Simulation summary

Zr4Se7S in R3m / r2SCANh (remark: doubtful: it includes the strain energy of another functional's geometry) / energy of mixing from ZrS2 and ZrSe2 in the Fd-3m structure: 0.713 meV/atom